Calculated properties

We ran r²SCAN on Tb(SeO<sub>3</sub>)F [P2<sub>1</sub>/m] and found that its hole mass (along a) is 0.98 m_e, its hole mass (normal to the ab plane) is 4.1 m_e and its hole mass (along b) is 12 m_e. When TiCrGe [P-62m] is calculated with r²SCAN, the bulk modulus is 120 GPa. When LaCu<sub>4</sub>Al<sub>6</sub> [P-6m2] is calculated with r²SCAN, the interband ε2 (0.5 eV) is 60, the interband ε2 (0.75 eV) is 55, the interband ε2 (1 eV) is 44, the interband ε2 (1.25 eV) is 41, the interband ε2 (1.5 eV) is 44 and the interband ε2 (2 eV) is 31. When C<sub>14</sub>H<sub>24</sub>AuKN<sub>2</sub>O<sub>6</sub>S<sub>2</sub> [P-1] is calculated with r2SCAN+rVV10, the elastic constant (C11) is 19.2 GPa, the elastic constant (C12) is 8.2 GPa, the elastic constant (C13) is 8.6 GPa, the elastic constant (C22) is 19.4 GPa, the elastic constant (C23) is 10.3 GPa and the elastic constant (C33) is 20.1 GPa.